## α-cristobalite SiO2(101) with 4.9 single silanols per nm², surface O atom (bonded to Si, and to Hf of the adsorbate; 0.4 Å below the adsorbate-free surface's top heavy atom) beside the adsorbed product of the step Hf-O-H* + GaMe3 → Hf-O-GaMe2* + CH4 (earlier: HfCl4 binds at O-H and loses Cl as HCl, then H2O replaces the grafted group's Cl with OH, releasing HCl (three times)), coverage 0.61 per nm²
r2SCAN on r2SCAN+rVV10 geometries results
remark: the product may have lower forms
Bader charge of O (ground state): -1.45 e
Bader charge of O (with the core hole, counting its charge): -0.82 e